Within r²SCAN+rVV10, the ligand transfer F* + AlH(CH3)2 → H* + AlF(CH3)2, which hands H to a top Al atom (originally bonded to 3 O and 3 F) on fluorinated α-Al<sub>2</sub>O<sub>3</sub>(0001) with 15.3 F/nm² (1.37 nm² slab cell) is found to have a length of the newly formed H-Al bond in the product of 1.66 Å.